{"compound": "rutile TiO2 with 4 Hf for Ti in 8 formula units", "system": "one quasi-random cell, stress-free, space group Cm, the ideal rutile cell's axes a ≤ b", "method": "PBEsol on r2SCAN+rVV10 geometries", "remark": "not checked against measurements", "site-averaged aa component of the O Born effective charge tensor [e]": -2.82, "average Born effective charge of O along the b axis [e]": -2.82, "Born effective charge along c averaged over all O ions [e]": -3.39}
{"compound": "Si(100)-(2×1), with one H on each dimer atom", "system": "C atom (in C12H30HfN3; bonded to 3 H and C; one of 6 alike) of the adsorbed product of the step Si-H* + Hf(NEt2)4 → Si-Hf(NEt2)3* + HNEt2, coverage 0.85 per nm²", "method": "r2SCAN on r2SCAN+rVV10 geometries", "remark": "the product may have lower forms", "ground-state Bader charge of C [e]": -0.04, "Bader charge on C in the core-hole state, including the charge of the hole [e]": -1.11, "screening electrons gained by the adsorbate with the core hole (Bader count, which overstates charge transfer)": 0.14, "spread of the C 1s initial-state shifts across like atoms (highest minus lowest) [eV]": 0.19}
{"compound": "a-SiO2 with an OH site density of 4.1 sites/nm²", "system": "reaction O-H* + Hf(OtBu)4 → O-Hf(OtBu)3* + tBuOH (Hf(OtBu)4 = tetrakis(tert-butoxo)hafnium) at a full inhibitor layer of butylphosphonic acid (bound by BuPO3H2 + OH* → PC4H10O3* + H2O; 3.4 per nm²), less one molecule per cell,, 1.45 nm² of surface per supercell", "method": "ωB97M-V//r2SCAN+rVV10", "remark": "not checked against measurements; one patch of a glass that a learned potential made; the separated products may be too high; the slab has a lower form", "ΔE_rxn (separated reactants → separated products) [eV]": -0.13}
{"compound": "tetragonal PbTiO3", "space_group": "P4mm", "system": "Si_{O}, 1b site, CN = 1 (Ti), d_avg = 1.76 Å", "method": "r2SCAN with HSE06 band edges", "remark": "a charge may not be stable; a lower state may be missing; such peaks were too low in GaN", "photoluminescence peak energy for radiative recombination of a valence-band hole with the defect in charge state +2 [eV]": 1.50}
{"compound": "a-HfO2 with an OH site density of 6.7 sites/nm²", "system": "reaction Hf(NMe2)4 → HfC8H24N4(H)* (in which the surface's O-H bond parts, with what it took from the surface in brackets; Hf(NMe2)4 = tetrakis(dimethylamido)hafnium) at a full inhibitor layer of butylamine (bound by BuNH2 + OH* → C4H10N* + H2O; 4.2 per nm²), in-plane cell area 1.19 nm², pressure of the gas 10 Pa", "method": "transition-state theory on ωB97M-V//r2SCAN+rVV10", "remark": "not checked against measurements; a product has no bond to the surface, and might desorb; an unconfirmed saddle; one patch of a glass that a learned potential made; the product can fall back, so it assumes a further step that takes 1 s; with estimated vibrations", "log₁₀ of the net reaction rate per surface site (s⁻¹) at 150 °C, side reactions ignored": -23.1, "log₁₀ of the net reaction rate per surface site (s⁻¹) at 250 °C, side reactions ignored": -22.7, "log₁₀ of the net reaction rate per surface site (s⁻¹) at 350 °C, side reactions ignored": -22.4}
{"compound": "the gas-phase reaction Sn(vinyl)4 → SnH(vinyl)3 + C2H2", "method": "PBE0-D3(BJ)", "remark": "not checked against measurements", "ΔH_298K for the reaction [kJ/mol]": 176.5, "reaction entropy change at 298 K, 1 bar [J/(mol K)]": 134}
{"compound": "fourth transition state in the aqueous cleavage of the Si-Si bond of SiH2(SiH3)-SiH3 (a cluster model of silicon) by F⁻", "system": "1 further explicit water, etchant at 1 mol/L, associative path; at this point: H transfer", "method": "B3LYP-D4/C-PCM", "distance between the central Si and the leaving Si [Å]": 4.357, "imaginary frequency (absolute value) [cm-1]": 821}
{"compound": "BaPdGe3", "space_group": "I4mm", "system": "DFT-r2SCAN optimised crystal structure", "method": "PBEsol + Boltzmann transport with a constant mean free path", "remark": "not checked against measurements", "orbital magnetoresistance with the field perpendicular to the current (three-axis average, field × mean free path = 100 T nm) [%]": 1.6, "orbital magnetoresistance with the field perpendicular to the current (three-axis average, field × mean free path = 1000 T nm) [%]": 45, "longitudinal orbital MR (three-axis average, field × mean free path = 100 T nm) [%]": 0.74, "longitudinal orbital MR (three-axis average, field × mean free path = 1000 T nm) [%]": 16}